Formula; System; Functional; Remark; Result
Si(111) surface covered with adsorbed chlorine; "reaction SiH4(g) + Cl* → H* + SiH3Cl(g) (exchange with a surface group; the two bonds swap partners) at a surface Si atom, 1.15 nm² cell"; rev-vdW-DF2//r2SCAN+rVV10; not checked against measurements; "adsorption energy before reaction (negative if bound) -0.14 eV; energy change on going from the separated reactants to the separated products -0.02 eV; energy of the adsorbed products relative to the separated reactants, before desorption -0.25 eV; desorption energy of the volatile product 0.23 eV"
fluorinated wurtzite ZnO (10-10) surface with an F coverage of 11.9 nm⁻²; ligand transfer F* + BCl3 → Cl* + BFCl2, which hands Cl to a top Zn atom (originally bonded to 4 F and 1 O), 1.34 nm² cell; HSE06-D3(BJ)//r2SCAN+rVV10; "not checked against measurements; the surface is metastable, as it has a lower form"; "adsorption energy before reaction (negative if bound) -1.10 eV; energy change of reaction, separated reactants to products after desorption -1.19 eV; ΔE from separated reactants to adsorbed products, prior to desorption -1.56 eV; energy to desorb the gaseous product 0.38 eV"
otherwise H-covered Si0.75Ge0.25(001)-2×1, strained to the lattice of Si (−1.0%); reaction B2H6(g) → BH3* + BH3(g) (dissociative adsorption) at the two atoms of one dimer (bare Ge and bare Ge), 2.36 nm² cell; HSE06-D3(BJ)//r2SCAN+rVV10 with a ωB97M-V cluster correction; "not checked against measurements; one random arrangement of the alloy"; "adsorption energy before reaction (negative if bound) -0.35 eV; energy change on going from the separated reactants to the separated products 0.45 eV"
SiO2(101) (α-cristobalite, 4.9 single silanols/nm²); reaction O-H* + SiH3(NSi2H6) → O-SiH2(NSi2H6)* + H2 (first ligand exchange), 1.63 nm² cell; r2SCAN+rVV10; not checked against measurements; "reactant adsorption energy (negative if bound) -0.53 eV; final-state energy with the by-product desorbed, referenced to the isolated reactants -1.43 eV; reaction energy ΔEr before product desorption, referenced to the separated reactants -1.30 eV"
amorphous Si3N4 with 4.3 F and 4.3 NH per nm²; "etch step (*N)2SiF2 + H2O(g) → (*N)SiF2(OH) + *NH (H2O breaking the Si-N back bond; once the site has reacted with 1 HF), at a site where one Si atom starts bonded to F at 1.58, F at 1.58, N at 1.73, N at 1.74 Å, 1.16 nm² cell"; HSE06-D3(BJ)//r2SCAN+rVV10; "not checked against measurements; one patch of a glass that a learned potential made; one site of one small amorphous model; the surface is metastable, as it has a lower form"; "adsorption energy before reaction (negative if bound) -0.48 eV; reaction energy relative to the separated reactants, at the most favorable site found -1.22 eV"
bare monoclinic HfO2(-111); ligand transfer O* + SOCl2 → O-SOCl* + Cl*, which hands Cl to a top Hf atom (originally bonded to 6 O), 1.31 nm² cell; r2SCAN+rVV10; not checked against measurements; adsorption energy before reaction (negative if bound) -1.31 eV
clean (-111) facet of m-ZrO2; ligand transfer O* + Hacac → O-H* + acac*, which hands acac to a top Zr atom (originally bonded to 6 O), 1.33 nm² cell; ωB97M-V//r2SCAN+rVV10; not checked against measurements; "adsorption energy before reaction (negative if bound) -1.78 eV; product energy with respect to the separated reactants -2.65 eV; reaction energy (from the separated reactants to the product, in the surface's lowest form found) -2.87 eV"
monolayer h-BN; etch step F2(g) → F (near the surface, with no covalent bond to it) + F (on 1 B) (F2 breaking its F-F bond), 1.35 nm² cell; RPBE//r2SCAN+rVV10; not checked against measurements; reactant adsorption energy (negative if bound) -0.12 eV